Computed values

When an O atom (bonded to 1 In, 1 Ga and 2 Zn; 2.90 Å from the defect) at an O vacancy holding two H (charge 0; as two H on metals; the missing O was bonded to 2 In, 1 Ga and 1 Zn; nearest metals Ga at 1.7 Å, Zn at 2.0 Å, In at 2.2 Å, In at 2.6 Å and Zn at 3.3 Å) in a-InGaZnO$_{4}$ obtained at a quenching rate of 3 K ps⁻¹ is calculated with r²SCAN (remark: not checked against measurements; a learned potential made the glass; with the core hole its sign may differ), the ΔE$_{B}$(O 1s, initial state) with respect to the pristine-film O average is -0.23 eV and the initial-state ΔBE(O 1s) vs. the same atom without the defect is -0.11 eV.